{"compound": "ordered K₀.₅Na₀.₅CN", "space_group": "C2/c, no. 15", "method": "r²SCAN", "mean distance from Na to its 8 nearest neighbours [Å]": 2.766, "mean distance from K to its 8 nearest neighbours [Å]": 3.027}